First-principles data

Within r2SCAN+U, BaNdFe2O5 (Pmma) (remark: without LO-TO splitting) is found to have a highest optical phonon frequency at Γ of 657 cm^-1.
hexagonal gadolinium chloride was studied in r²SCAN (remark: without LO-TO splitting), where its highest optical phonon frequency at Γ equals 267 cm^-1.
Within r2SCAN+rVV10, MgSn4Te5 (R-3m) (remark: without LO-TO splitting) is found to have a highest optical phonon frequency at Γ of 203 cm^-1.
Within r²SCAN, Ti4GaC2 (Cmcm) (remark: without LO-TO splitting) is found to have a highest optical phonon frequency at Γ of 631 cm^-1.
Within r²SCAN, AuSbF6 (Fm-3m) (remark: has imaginary modes; without LO-TO splitting) is found to have a highest optical phonon frequency at Γ of 609 cm^-1.
Within r²SCAN, Li8IrO6 (R-3) (remark: has imaginary modes; without LO-TO splitting) is found to have a highest optical phonon frequency at Γ of 671 cm^-1.
η-Fe5Si3 was studied in r²SCAN (remark: has imaginary modes; without LO-TO splitting), where its highest optical phonon frequency at Γ equals 476 cm^-1.
RhAsS (P213) was studied in r²SCAN (remark: without LO-TO splitting), where its highest optical phonon frequency at Γ equals 384 cm^-1.
Within r²SCAN, strontium zinc oxide (I-42d) (remark: has imaginary modes; without LO-TO splitting) is found to have a highest optical phonon frequency at Γ of 552 cm^-1.
ScAuSi (P-6m2) was studied in r²SCAN (remark: without LO-TO splitting), where its highest optical phonon frequency at Γ equals 323 cm^-1.
BaCuMgF7 (P21/c) was studied in r²SCAN (remark: without LO-TO splitting), where its highest optical phonon frequency at Γ equals 571 cm^-1.
Within r2SCAN+rVV10, SbSe (P-3m1) (remark: without LO-TO splitting) is found to have a highest optical phonon frequency at Γ of 203 cm^-1.
Within r²SCAN, BiSc2WO8 (Cmmm) (remark: has imaginary modes; without LO-TO splitting) is found to have a highest optical phonon frequency at Γ of 826 cm^-1.
Within r²SCAN, LaCdSbO (P4/nmm) (remark: without LO-TO splitting) is found to have a highest optical phonon frequency at Γ of 367 cm^-1.
bismuth titanate (Pc) was studied in r²SCAN (remark: without LO-TO splitting), where its highest optical phonon frequency at Γ equals 852 cm^-1.
Within r2SCAN+rVV10, CuRhF5 (C2/c) (remark: has imaginary modes; without LO-TO splitting) is found to have a highest optical phonon frequency at Γ of 581 cm^-1.